Task: estimate the r²SCAN result for Sr2Rh4InGe3 (P-4m2).
Answer: elastic constant C11 156 GPa, elastic constant C12 84.5 GPa, elastic constant C13 96.6 GPa, elastic constant C33 152 GPa, elastic constant C44 43.5 GPa and elastic constant C66 50.0 GPa